## shorted FeCAP made of (001)-oriented Pca21 HfO2 and Ir(110) electrodes, 8 cation planes thick, fcc Ir strained to fit the film, abrupt single-domain model, polarization counted from cubic fluorite, polarized from bottom to top, with one O moved from the film's outermost layer into the electrode at the bottom interface, one per 79 Å², neutral cell, planes counted from the interface that the polarization points away from
r2SCAN+rVV10 results
remark: not checked against measurements
shift of the local bands in cation layer 1 caused by the defect, measured from the Fermi energy: -0.01 eV
shift of the local bands in cation layer 2 caused by the defect, measured from the Fermi energy: -0.07 eV
shift of the local bands in cation layer 3 caused by the defect, measured from the Fermi energy: -0.06 eV
shift of the local bands in cation layer 4 caused by the defect, measured from the Fermi energy: -0.06 eV
shift of the local bands in cation layer 5 caused by the defect, measured from the Fermi energy: -0.05 eV
shift of the local bands in cation layer 6 caused by the defect, measured from the Fermi energy: -0.03 eV

## wurtzite Al0.67Sc0.33N(0001) film sandwiched between Ti-terminated TiN(111) electrodes under short-circuit conditions, 8 cation planes thick, ordered alloy with zigzag chains of the rarer cation, rock-salt TiN strained to fit the film, abrupt single-domain model, polarized from bottom to top, with one N vacancy in the layer of cation plane 5 from the bottom, one per 55 Å², neutral cell, planes counted from the interface that the polarization points away from
r2SCAN+rVV10 results
remark: not checked against measurements; the electrode is strained by up to 5.6%
shift of the local bands in cation layer 1 caused by the defect, measured from the Fermi energy: -0.08 eV
shift of the local bands in cation layer 2 caused by the defect, measured from the Fermi energy: -0.31 eV
shift of the local bands in cation layer 3 caused by the defect, measured from the Fermi energy: -0.53 eV
shift of the local bands in cation layer 4 caused by the defect, measured from the Fermi energy: -0.76 eV
shift of the local bands in cation layer 5 caused by the defect, measured from the Fermi energy: -1.00 eV
shift of the local bands in cation layer 6 caused by the defect, measured from the Fermi energy: -0.62 eV